With r2SCAN meta-GGA, we obtain for C_N (site 4 of 6) in AlB2N3 in Pm, no. 6 (1-in-36 replacement) an energy of substitution of 3.65 eV.
With GGA-PBEsol, we obtain for Sn_In (site 1 of 2) in AlIn2P3 in C2221, no. 20 (1-in-8 replacement) (remark: doubtful) an energy of substitution of 1.00 eV.
Calculations on Ni5FeMn4 in C2/m, no. 12 with r2SCAN meta-GGA yield a lowest ω_opt(Γ) (< 0 if imaginary) of 115.9 cm-1.
With HSE06 hybrid DFT, we obtain for a (100) slab of NiTi4Ge3 in I4/mcm, no. 140 (slab thickness = 9.7 Å) a total magnetic moment per atom of 0.33 μ_B/atom.
Calculations on Cu7Pd3 in P-1, no. 2 with GGA-PBEsol yield a N(E) within ~0.4 eV of EF of 0.390 states/eV per atom.
Calculations on Zn4PtLa5 in P4/mmm, no. 123 with optB88-vdW yield a N(E) within ~0.2 eV of EF of 0.934 states/eV per atom.
With r²SCAN+SOC, we obtain for neutral Vac_Pd (next to 2 Ca, 8 Pd and 2 Y) in Pd6YCa in P4/mmm, no. 123 (32-site supercell, all Δμ = 0 relative to the elemental phases) (remark: doubtful: it includes the strain energy of another functional's geometry) a formation enthalpy of 1.24 eV.
With HSE06 hybrid DFT, we obtain for P substituting for Te (7-fold site) in Sc7Si2Te2 in Imm2 (1 in 6) a N(E) within ~0.4 eV of EF of 0.609 states/eV per atom.
Calculations on a (001) slab of PbO2 in Pnma, no. 62 (slab thickness = 8.5 Å) with DFT-LDA (remark: doubtful: the cells may differ in a second way, such as a distortion that only some of them made, so their differences needn't come from the stated change) yield an E_vac − E_VBM of 8.28 eV.
With AM05, we obtain for NbRbI4Cl2 in P-1, no. 2 (remark: doubtful) an average electron effective mass of 0.93 m_0.
Calculations on AgNb in Pm-3m, no. 221 with r2SCAN meta-GGA yield an atomic volume of 17.8 Å^3/atom.
Calculations on the (100) surface of CaTl2I4 in C2/m (19.6 Å film) with HSE06 hybrid DFT (remark: doubtful: the cells may differ in a second way, such as a distortion that only some of them made, so their differences needn't come from the stated change) yield an electron affinity (EA) of 2.81 eV.
With GGA-PBEsol, we obtain for Hf_Ir in IrNb3 in Pm-3n, no. 223 (1-in-8 replacement) a N(E) within ~0.4 eV of EF of 0.812 states/eV per atom.
With HSE06 hybrid DFT, we obtain for a slab model of the (10-10) surface of In3RhCa3Ge2 (~13 Å thick, indexed on the ordered crystal's axes, outermost Ca replaced by Y) a work function Φ of 3.49 eV.
Calculations on a (11-20) slab of Zn2BeSeTe2 in P3m1, no. 156 (slab thickness = 10.2 Å) with HISS yield a calculated minimum direct band gap of 3.090 eV.
Calculations on the (001) surface of Y4CoPd in C2/c (10.2 Å film) with BEEF-vdW yield a N(E) within ~0.2 eV of EF of 1.164 states/eV per atom.
Calculations on In2Rh in Fm-3m, no. 225 with DFT-LDA yield a bulk modulus of 119 GPa.
Calculations on neutral Vac_Ca (next to 2 Al, 6 Ca and 6 Mg) in AlMg5Ca6 in C2/m, no. 12 (24-site supercell) with HSE06 hybrid DFT yield a N(E) within ~0.4 eV of EF of 0.594 states/eV per atom.
Calculations on Sc3Cu in Pnma with HSE06 hybrid DFT yield a calculated energy gap of 0.00 eV.
Calculations on the (110) surface of Pt2Pd4In in C2/m (10.7 Å film) with HSE06 hybrid DFT yield a work function Φ of 4.87 eV.
With SOGGA, we obtain for neutral Sb_Bi in Ga2SbBi in P-4m2, no. 115 (32-site supercell) a calculated E_LUMO − E_HOMO of 0.000 eV.
With r2SCAN meta-GGA, we obtain for Zn_In (4-fold site) in InTe-I (1-in-16 replacement) (remark: doubtful) an energy of substitution of 0.35 eV.
Calculations on Ge_In in BiIn in P-6m2, no. 187 (1-in-18 replacement) with GGA-PBEsol (remark: doubtful) yield an energy of substitution of 0.46 eV.
Calculations on a (001) film of Ta4Au (about 11 Å thick ({110} on the underlying cubic axes), with Nb for the outermost Ta) with mBEEF yield a N(E) within ~0.2 eV of EF of 0.827 states/eV per atom.
With r2SCAN meta-GGA, we obtain for a (001) slab of VAgBaTe3 in P21/m, no. 11 (slab thickness = 9.5 Å) a N(E) within ~0.2 eV of EF of 0.433 states/eV per atom, a spin polarisation in the vicinity of the Fermi level of 99.62 % and a maximum atom-resolved spin moment of 2.309 μB.
With r2SCAN meta-GGA, we obtain for neutral Vac_Pt (next to 6 Ir and 6 Pt) in Pt5Ir4 in I4/mmm, no. 139 (27-site supercell) an average outward movement of the atoms coordinating the defect site of -0.078 Å and a maximum host-atom displacement of 0.140 Å.
With PBEsol+D3(BJ), we obtain for Te_As in Cs2GeAs2 in Ibam, no. 72 (1-in-12 replacement) a total spin magnetic moment of the cell of 1.001 μB and a maximum atom-resolved spin moment of 0.104 μB.
With HSE06 hybrid DFT, we obtain for Sb substituting for P (8-fold site) in Sr2HgP2 in Cmc21 (1 in 12) a calculated widest gap in the density of states around EF of 0.934 eV and a calculated E_LUMO − E_HOMO of 0.934 eV.
Calculations on a free-standing 2D crystal of CaGe2As2 in R-3m, no. 166 (thickness 1 layer) with MS-PBEl yield an E_vac − E_VBM of 4.56 eV.
With r²SCAN+rVV10, we obtain for Y substituting for Sc in CaMgScIn in F-43m (1 in 8) an energy of substitution of -0.23 eV.
Calculations on neutral Se_i in Rb2SeF4Br2 in I4/mmm, no. 139 (36-site supercell, all Δμ = 0 relative to the elemental phases) with HSE06 hybrid DFT (remark: doubtful) yield a formation enthalpy of 1.02 eV.
Calculations on CuIn2AsTe2 in I-4m2 with PET-OMat-S (machine-learned potential) yield a lowest ω_opt(Γ) (< 0 if imaginary) of 40.14 cm-1.